formula  space group  theory  shear modulus [GPa]  Young's modulus [GPa]  Poisson ratio  density [g/cm³]  hydrostatic bulk modulus [GPa]  universal anisotropy index  observed
ScZr3Ti2  P-62m  r2SCAN  37.8  98.9  0.31  5.26  85.3  0.05  -
monoclinic La4 S4 Te3  C2/m, no. 12  r2SCAN+rVV10  19.3  51.1  0.33  5.02  48.7  0.94  -
trigonal Ga2 Mg2 S3 Te2  P-3m1, no. 164  r2SCAN+rVV10  22.7  56.5  0.25  4.16  34.4  1.1  -
PbSeO4  P21/c  r2SCAN  23.7  62.4  0.32  6.42  56.1  0.83  density 6.37 g/cm³ (293 K)
Ca3Ni2O7  Cmc21  r2SCAN+U  61.9  160  0.29  4.42  123  0.50  -
tetragonal Ge1 La1 Mg1 Si1  I4_1/amd, no. 141  r2SCAN  55.3  132  0.20  4.96  72.1  0.06  -
hexagonal Ga1 Mg1 Sm1  P-62m, no. 189  r2SCAN  48.0  114  0.19  5.77  61.7  0.32  -
Zr4ZnSn  P4/mcc  r2SCAN  50.2  130  0.30  7.05  107  0.73  -
monoclinic F6 Hf1 Sr1  P2_1/c, no. 14  r2SCAN  17.7  47.7  0.35  4.93  50.0  3.7  -
hexagonal CaH2  -  r2SCAN  32.6  80.4  0.23  2.10  47.1  0.91  CaH2 (orthorhombic, Pnma): density 1.9 g/cm³ (calculated from unit cell)
hexagonal La1 N3 Zn3  P6_3/mmc, no. 194  r2SCAN  73.5  187  0.27  6.72  137  0.10  -
tetragonal Pd4 Pt2 Sr1  I4/mmm, no. 139  r2SCAN  47.8  130  0.36  12.3  151  0.89  -
orthorhombic Ge1 Hf1 Pd6  Cmmm, no. 65  r2SCAN  61.5  165  0.35  12  177  1.6  -
IrWSe4  Cm  r2SCAN+rVV10  25.1  63.9  0.27  8.86  35.6  6.3  -
δ-Ni2Si  -  r2SCAN  71.7  194  0.35  7.56  210  0.26  Young's modulus 160.88 GPa, density 7.405 g/cm³ (X-ray), bulk modulus 147 GPa (Pbnm, third-order Birch-Murnaghan fit to 75 GPa, X-ray diffraction)
tetragonal Nb2 Rh9 Ti1  P4/mmm, no. 123  r2SCAN  155  389  0.26  11.2  266  0.33  -